Simulation summary

[DFT (PBE)] Hf4CN3 in C2/m, (010) slab, slab thickness = 8.1 Å: surface energy = 2.96 J/m2